Within HISS + transition-state theory with a kT/h prefactor, an O dangling bond (backed by one Si) near the interface of SiO2 on Si(001) (model 3) (5.3 Å into the amorphous SiO2 from interface 1, total charge 0, reaction: O-H + H′2 → O-H′ + HH′) (remark: one path at one site in one model; the products have a lower arrangement; the same calculation in HSE06 missed its lab check) is found to have a log10(k_rev/s⁻¹) with zero-point energy correction at 125 °C of -25.9 and a log10(k_rev/s⁻¹) with zero-point energy correction at 400 °C of -9.8.